Computed values

## Cs3TlPb4O6 [P21/m]
HSE06 results
calculated energy gap: 3.17 eV

## trigonal AuY2KO4 [P-3m1]
HSEsol results
formation energy from the elements: -2.65 eV atom⁻¹

## tetragonal Nb4C5 [P4/mmm]
r2SCAN results
atomic volume: 11.1 A^3/atom

## tetragonal IrPrSi [P4/nmm]
a learned potential, on a structure that the potential relaxed and DFT didn't results
mean atomic volume of the structure optimised with a machine-learned potential and not with DFT: 19.87 A^3/atom
E_f (MLIP energy and geometry, not DFT-relaxed): -0.935 eV atom⁻¹
MLP-predicted formation energy with respect to competing phases for a structure relaxed by the MLP only, without DFT: 24 meV per atom

## In3AlSb4 [P-43m], Hf on In's site
a hydrogen-like model (on r2SCAN+rVV10's band mass) results
remark: a hydrogen-like estimate
HSE06 energy separation between the deepest defect level and the nearest band edge: 0.00 eV
HSE06 hafnium donor ionization energy: 0.00 eV

## rhombohedral Sr3BaTe2Se2 [R-3m], rubidium incorporated on the strontium sublattice (Rb_Sr)
the study of a defect (r2SCAN, along one configuration coordinate) results
full width at half height of the defect luminescence band at 300 K: 0.31 eV
total Huang-Rhys (HR) factor of the defect centre: 21.5

## NdRhO3 [Pnma], (100) surface
r2SCAN+rVV10 results
remark: about 1.4 eV less on a face of like energy; 4f levels left out
ionisation potential from a semi-local functional: 4.47 eV
electron affinity Eea calculated with a semilocal XC functional: 3.39 eV

## tetragonal Ga4PtRbGe2 [P4/mmm]
r2SCAN+rVV10 results
density ρ: 7.33 g/cm³
formation energy with respect to competing phases: 35 meV per atom
cohesive energy Ec: 3.71 eV atom⁻¹
DOS at EF: 0.31 per eV per atom

## CeZr2CN2 [C2/m]
r2SCAN results
density ρ: 7.37 g/cm³
formation energy with respect to competing phases: 45 meV per atom
cohesive energy Ec: 6.97 eV atom⁻¹
DOS at EF: 0.41 per eV per atom

## rhombohedral AuYO2 [R-3m]
HSE06 results
calculated energy gap: 3.61 eV

## monoclinic Ti3Hf3C2N3 [P2_1/m]
r2SCAN results
formation energy from the elements: -1.50 eV atom⁻¹

## tetragonal Cu3W7Zr2 [P4/mmm]
r2SCAN results
magnetization M: 0.00 μ_B/atom

## monoclinic WNb2O8 [P2_1/m]
r2SCAN+rVV10 results
shear modulus: 60 GPa
E: 162 GPa

## orthorhombic NiGe2 [Pnnm], (011) surface, non-spin-polarized
r2SCAN results
work function: 4.50 eV

## orthorhombic MgBi2O6 [Pbcn]
r2SCAN results
density ρ: 7.95 g/cm³
formation energy with respect to competing phases: 73 meV per atom
cohesive energy Ec: 3.92 eV atom⁻¹

## CaIrO3-type MgSiO3
r2SCAN results
shear modulus: 130 GPa
E: 326 GPa
experiment: MgSiO3 (perovskite, Pnma): shear modulus 184.2 GPa (298 K, Voigt-Reuss-Hill average); MgSiO3 (phase not stated): Young's modulus 90 GPa (ceramic)

## orthorhombic Be3Zn4CdSe8 [Cmm2]
r2SCAN results
atomic volume: 21.2 A^3/atom

## cubic ZnRhLiGe [F-43m]
r2SCAN+rVV10 results
formation energy from the elements: -0.43 eV atom⁻¹

## delafossite AlCuO2 [R-3m], neutral copper vacancy (V_Cu), under copper-rich conditions
r2SCAN results
E_f: 1.14 eV

## monoclinic Ir23Nd4La6 [C2/m], slab: large
RPBE results
remark: −1.57 eV on another face
RPBE-calculated oxygen adsorption energy ΔE_O*: -0.77 eV

## monoclinic InAu3AgPd5 [C2/m]
r2SCAN results
shear modulus: 36 GPa
E: 100 GPa

## tetragonal AuNa3O2 [P4_2/mnm]
r2SCAN results
density ρ: 4.65 g/cm³
formation energy with respect to competing phases: -30 meV per atom
cohesive energy Ec: 3.26 eV atom⁻¹

## monoclinic V2RhScO8 [C2/m], (101) surface, on: cation
r2SCAN+U results
energy of adsorption of H2O at a metal or metalloid ion site: -1.79 eV
energy of adsorption of NH3 at a metal or metalloid ion site: -2.39 eV
E_ads(H2O) − E_ads(NH3) on a metal or metalloid ion: 0.60 eV

## tetragonal Sr2BaSiO5 [I4/mcm]
an estimate of Ce³⁺'s light (r2SCAN+U ΔSCF and a learned potential's force constants, scaled to measurement) results
estimated Ce³⁺ 5d→4f emission energy: 2.44 eV